- Cd2Sn2As3P [C2], (30-1) surface: r²SCAN+rVV10 surface energy per unit area 0.73 J/m^2
- monoclinic Al₂Ag₂SeS₃ [C2, No. 5]: r²SCAN+rVV10 formation energy per atom -0.85 eV atom⁻¹